Computed values

We ran r²SCAN on PbGe2O6 (P321) and found that its magnetic moment is 0.00 μB per atom.

When Mn3O2(OH)2 (I213) is calculated with r2SCAN+U, the formation energy is -1.60 eV per atom.

We ran r²SCAN on the barium lanthanum oxide BaLa3O3 (P4/nmm) and found that its formation energy is -2.49 eV per atom.

We ran r²SCAN on the iron gallium boride FeGaB (Pnma) and found that its formation energy is 0.17 eV per atom.

When zinc titanium nitride (ZnTiN2) (Pmc21) is calculated with r²SCAN (remark: the crystal is unstable), the energy given off on taking up O2 is 6.08 eV per molecule.

When Zn2ZrTiTe6 (P-3m1) is calculated with r2SCAN+rVV10, the formation energy is -0.65 eV per atom.

When the gadolinium tantalum nitride GdTaN2 (P63/mmc) is calculated with r²SCAN, the volume is 12.3 Å³ per atom.

When the thallium molybdenum oxide Tl2MoO6 (Pbca) is calculated with r²SCAN, the density is 8.34 g/cm³, the energy above competing phases is 3 meV/atom and the cohesive energy is 4.34 eV/atom.

When the manganese ruthenium oxide MnRu2O6 (P-31m) is calculated with HSE06, the computed least direct gap is 0.51 eV, the density is 5.98 g/cm³ and the energy above competing phases is 90 meV/atom.

We ran r²SCAN on SrScZrN3 (Imm2) and found that its formation energy is -1.73 eV per atom.

When an orthorhombic perovskite calcium iridate(121) slab is calculated with r²SCAN, the work function is 5.07 eV.

When the cobalt hafnium sulfide CoHfS3 (R-3) is calculated with r2SCAN+rVV10, the formation energy is -1.18 eV per atom.